According to r2SCAN+U, KFe3(HPO4)2(H2PO4)F2 (C2/c) has a mean Bader charge (K) of 0.91 e, a mean Bader charge (Fe) of 1.57 e, a mean Bader charge (H) of 0.66 e, a mean Bader charge (P) of 3.88 e, a mean Bader charge (O) of -1.52 e and a mean Bader charge (F) of -0.82 e.
At the DFT-r2SCAN level, LiPdCd (P3m1) shows a mean Bader charge (Li) of 0.85 e, a mean Bader charge (Pd) of -0.84 e and a mean Bader charge (Cd) of -0.01 e.
According to r2SCAN+rVV10, SrBiSe₃ (P2₁2₁2₁) has an electron mass (along a) of 0.14 m_e, an electron mass (along c) of 1.6 m_e and an electron mass (along b) of 7.2 m_e.
According to DFT-r2SCAN, Sr2Rh4GeBi3 (P-4m2) has a nearest neighbours (Rh–Bi) of 2.62 Å, a nearest neighbours (Rh–Ge) of 2.62 Å and a nearest neighbours (Sr–Ge) of 3.49 Å.